DFT results

compound; space group; method; result
Au(HF2)F4; C2; r2SCAN+rVV10; "number of 5d electrons per gold atom in filled states 7.9; gold 5d band centre (filled states only, valence band top at zero) -5.28 eV; number of 1s electrons per hydrogen atom in filled states 0.3; hydrogen 1s band centre (filled states only, valence band top at zero) -7.48 eV; number of 2p electrons per fluorine atom in filled states 5.5; fluorine 2p band centre (filled states only, valence band top at zero) -2.61 eV"
GaCs2P3O10; P2_1/c; DFT (r2SCAN); "number of 5p electrons per cesium atom in filled states 6.0; cesium 5p band centre (filled states only, valence band top at zero) -6.05 eV; number of 4s electrons per gallium atom in filled states 0.5; gallium 4s band centre (filled states only, valence band top at zero) -7.73 eV; number of 4p electrons per gallium atom in filled states 0.8; gallium 4p band centre (filled states only, valence band top at zero) -5.58 eV"
Bi2La4N; I4/mmm; r2SCAN+rVV10; "number of 5d electrons per lanthanum atom in filled states 1.9; mean energy of the filled lanthanum 5d states measured from the Fermi level -2.19 eV; number of 4f electrons per lanthanum atom in filled states 0.2; mean energy of the filled lanthanum 4f states measured from the Fermi level -1.96 eV; number of 6s electrons per bismuth atom in filled states 1.6; mean energy of the filled bismuth 6s states measured from the Fermi level -11.04 eV"
Ga5Pd3Y2; Ibam; DFT (r2SCAN); "number of 4d electrons per yttrium atom in filled states 2.0; mean energy of the filled yttrium 4d states measured from the Fermi level -2.42 eV; number of 4d electrons per palladium atom in filled states 9.2; mean energy of the filled palladium 4d states measured from the Fermi level -3.74 eV; number of 4s electrons per gallium atom in filled states 1.1; mean energy of the filled gallium 4s states measured from the Fermi level -6.80 eV"
Zn5Cu6; Immm; DFT (r2SCAN); "number of 3d electrons per copper atom in filled states 9.8; mean energy of the filled copper 3d states measured from the Fermi level -3.19 eV; number of 3d electrons per zinc atom in filled states 10; mean energy of the filled zinc 3d states measured from the Fermi level -7.75 eV"
Sn5Al2Ba5; C2/m; DFT (r2SCAN); "number of 5p electrons per barium atom in filled states 6.0; mean energy of the filled barium 5p states measured from the Fermi level -13.92 eV; number of 3p electrons per aluminum atom in filled states 2.4; mean energy of the filled aluminum 3p states measured from the Fermi level -2.70 eV; number of 5s electrons per tin atom in filled states 1.6; mean energy of the filled tin 5s states measured from the Fermi level -6.83 eV"
Pd6Ce6P17; I-43m; DFT (r2SCAN); "number of 5d electrons per cerium atom in filled states 2.0; mean energy of the filled cerium 5d states measured from the Fermi level -3.41 eV; number of 4f electrons per cerium atom in filled states 1.2; mean energy of the filled cerium 4f states measured from the Fermi level -0.62 eV; number of 4d electrons per palladium atom in filled states 9.1; mean energy of the filled palladium 4d states measured from the Fermi level -4.24 eV"
ScBaF6; R-3m; DFT (r2SCAN); "number of 5p electrons per barium atom in filled states 6.0; mean energy of the filled barium 5p states measured from the Fermi level -8.14 eV; number of 3d electrons per scandium atom in filled states 1.0; mean energy of the filled scandium 3d states measured from the Fermi level -2.01 eV; number of 2p electrons per fluorine atom in filled states 5.6; mean energy of the filled fluorine 2p states measured from the Fermi level -1.35 eV"
UKCs2Se4; P2/m; r2SCAN+rVV10; "number of 5p electrons per cesium atom in filled states 6.0; cesium 5p band centre (filled states only, valence band top at zero) -8.49 eV; number of 3p electrons per potassium atom in filled states 6.0; potassium 3p band centre (filled states only, valence band top at zero) -12.82 eV; number of 6d electrons per uranium atom in filled states 2.6; number of 5f electrons per uranium atom in filled states 2.8"
Sc6YLa; P-6m2; DFT (r2SCAN); "number of 3d electrons per scandium atom in filled states 1.8; mean energy of the filled scandium 3d states measured from the Fermi level -0.86 eV"
Mn3V2Ta; P4/mmm; DFT (r2SCAN); "number of 5d electrons per tantalum atom in filled states 4.2; mean energy of the filled tantalum 5d states measured from the Fermi level -2.20 eV; number of 3d electrons per vanadium atom in filled states 3.9; mean energy of the filled vanadium 3d states measured from the Fermi level -1.94 eV; number of 3d electrons per manganese atom in filled states 5.8; mean energy of the filled manganese 3d states measured from the Fermi level -2.44 eV"
InGa4Sb5; R3m; r2SCAN+rVV10; "number of 5s electrons per antimony atom in filled states 1.4; antimony 5s band centre (filled states only, valence band top at zero) -9.76 eV; number of 5p electrons per antimony atom in filled states 3.4; antimony 5p band centre (filled states only, valence band top at zero) -3.08 eV"
Ni4Y2GeAs3; P-4m2; DFT (r2SCAN); "number of 4d electrons per yttrium atom in filled states 2.2; mean energy of the filled yttrium 4d states measured from the Fermi level -3.14 eV; number of 3d electrons per nickel atom in filled states 8.9; mean energy of the filled nickel 3d states measured from the Fermi level -2.23 eV; number of 4s electrons per germanium atom in filled states 1.5; mean energy of the filled germanium 4s states measured from the Fermi level -9.10 eV"
MnMgCs2Br6; R-3m; r2SCAN+U+rVV10; "number of 5p electrons per cesium atom in filled states 6.0; cesium 5p band centre (filled states only, valence band top at zero) -6.96 eV; number of 3d electrons per manganese atom in filled states 5.2; manganese 3d band centre (filled states only, valence band top at zero) -3.26 eV; number of 4p electrons per bromine atom in filled states 5.7; bromine 4p band centre (filled states only, valence band top at zero) -1.80 eV"
Mn5La4BaO15; C2/m; r2SCAN+U; "number of 3d electrons per manganese atom in filled states 4.9; mean energy of the filled manganese 3d states measured from the Fermi level -4.61 eV; number of 2p electrons per oxygen atom in filled states 5.0; mean energy of the filled oxygen 2p states measured from the Fermi level -4.17 eV"
C13H11FO4; P-1; r2SCAN+rVV10; "number of 2p electrons per fluorine atom in filled states 5.3; fluorine 2p band centre (filled states only, valence band top at zero) -5.52 eV"
Zn4Cu3PdLa2; P-4m2; DFT (r2SCAN); "number of 5d electrons per lanthanum atom in filled states 2.6; mean energy of the filled lanthanum 5d states measured from the Fermi level -2.26 eV; number of 4f electrons per lanthanum atom in filled states 0.2; mean energy of the filled lanthanum 4f states measured from the Fermi level -1.74 eV; number of 4d electrons per palladium atom in filled states 9.5; mean energy of the filled palladium 4d states measured from the Fermi level -3.23 eV"
(C2H6OS)(CH2Cl2); P-1; r2SCAN+rVV10; "number of 3p electrons per sulfur atom in filled states 2.6; sulfur 3p band centre (filled states only, valence band top at zero) -4.37 eV; number of 3p electrons per chlorine atom in filled states 5.1; chlorine 3p band centre (filled states only, valence band top at zero) -3.07 eV"
MnCo4Ge6; I-42m; DFT (r2SCAN); "number of 3d electrons per manganese atom in filled states 5.4; mean energy of the filled manganese 3d states measured from the Fermi level -3.69 eV; number of 3d electrons per cobalt atom in filled states 8.1; mean energy of the filled cobalt 3d states measured from the Fermi level -2.27 eV; number of 4s electrons per germanium atom in filled states 1.5; mean energy of the filled germanium 4s states measured from the Fermi level -9.16 eV"
CsTlSeO3; P-3m1; DFT (r2SCAN); "number of 4p electrons per selenium atom in filled states 2.2; selenium 4p band centre (filled states only, valence band top at zero) -4.89 eV; number of 2p electrons per oxygen atom in filled states 4.9; oxygen 2p band centre (filled states only, valence band top at zero) -2.57 eV"
CuYAs2; I4/mmm; DFT (r2SCAN); "number of 4d electrons per yttrium atom in filled states 2.1; number of 3d electrons per copper atom in filled states 9.7; mean energy of the filled copper 3d states measured from the Fermi level -3.03 eV; number of 4s electrons per arsenic atom in filled states 1.6; mean energy of the filled arsenic 4s states measured from the Fermi level -11.10 eV; number of 4p electrons per arsenic atom in filled states 3.8"
Co2Mg2P; P4/mbm; DFT (r2SCAN); "number of 3d electrons per cobalt atom in filled states 8.1; mean energy of the filled cobalt 3d states measured from the Fermi level -2.24 eV; number of 3p electrons per phosphorus atom in filled states 4.2; mean energy of the filled phosphorus 3p states measured from the Fermi level -5.06 eV"
Bi2AgTi6; P-62m; DFT (r2SCAN); "number of 6p electrons per bismuth atom in filled states 3.8; mean energy of the filled bismuth 6p states measured from the Fermi level -3.71 eV"
ZnAg2La; Fm-3m; DFT (r2SCAN); "number of 3d electrons per zinc atom in filled states 10; mean energy of the filled zinc 3d states measured from the Fermi level -7.13 eV"